HSE06 + spin-orbit coupling predicts that mobile holes (h⁺) in orthorhombic In₃GeO₆ (No. 36) has a Seebeck coefficient at 300 K and a carrier concentration of 1e+18 cm⁻³ of -1 uV/K, a Seebeck coefficient at 300 K and a carrier concentration of 1e+19 cm⁻³ of -1 uV/K, a Seebeck coefficient at 300 K and a carrier concentration of 1e+20 cm⁻³ of -1 uV/K and a Seebeck coefficient at 300 K and a carrier concentration of 1e+21 cm⁻³ of -3 uV/K.
HSE06 + spin-orbit coupling gives conduction-band electrons in pseudowollastonite-type strontium metasilicate a Seebeck coefficient at 300 K and a carrier concentration of 1e+18 cm⁻³ of -395 uV/K, a Seebeck coefficient at 300 K and a carrier concentration of 1e+19 cm⁻³ of -205 uV/K and a Seebeck coefficient at 300 K and a carrier concentration of 1e+20 cm⁻³ of -64 uV/K.
r2SCAN + spin-orbit coupling predicts that mobile holes (h⁺) in stannite-type Cu₂HgSnTe₄ (remark: The undoped crystal's own electrons and holes change the coefficient by 10 μV/K or more up to 10²⁰ per cm³ at 300 K, up to 10²⁰ at 600 K and up to 10²⁰ at 900 K, and the second set's often at heavier doping and lower temperature too. Those values, of which some even have their sign reversed, hang on the overlap, and on giving electrons and holes the same relaxation time. r2SCAN can close a real gap. HSE06 gives these bands a gap of 0.19 eV) has a Seebeck coefficient at 300 K and a carrier concentration of 1e+18 cm⁻³ of -7 uV/K, a Seebeck coefficient at 300 K and a carrier concentration of 1e+19 cm⁻³ of -3 uV/K, a Seebeck coefficient at 300 K and a carrier concentration of 1e+20 cm⁻³ of 24 uV/K and a Seebeck coefficient at 300 K and a carrier concentration of 1e+21 cm⁻³ of 35 uV/K.
HSE06 + spin-orbit coupling gives electrons in CaMg2WN4 (Pmn21) a Seebeck coefficient at 300 K and a carrier concentration of 1e+18 cm⁻³ of -530 uV/K, a Seebeck coefficient at 300 K and a carrier concentration of 1e+19 cm⁻³ of -332 uV/K, a Seebeck coefficient at 300 K and a carrier concentration of 1e+20 cm⁻³ of -141 uV/K and a Seebeck coefficient at 300 K and a carrier concentration of 1e+21 cm⁻³ of -59 uV/K.